Calculated properties

rhombohedral ordered LiTa0.125Nb0.875O3 in R3
functional: r2SCAN meta-GGA
electron band mass: 2.50 m0